Computed values

gas-phase ion-pair formation e⁻ + Fe(C2Me2)(CO)4 → Fe(C2Me2)(CO)3⁻ + CO⁺ + e⁻, C2Me2: 2-butyne | r²SCAN-D4//ωB97X-D3(BJ) (remark: not checked against measurements; the double hybrid and the other functionals disagree) | E_th (thermochemical, 0 K): 13.01 eV